{"formula": "Mg2AgGa8", "sg": "No. 65", "xc": "r2SCAN meta-GGA", "length of lattice vector a [angstrom]": 5.778, "b-axis length [angstrom]": 5.800, "unit cell dimension c [angstrom]": 11.99}
{"formula": "TiN", "case": "substitutional Sb on the Ti site, 1 in every 27 substituted", "xc": "WC", "remark": "doubtful: it includes the strain energy of another functional's geometry", "substitution energy E_sub [eV]": 8.38}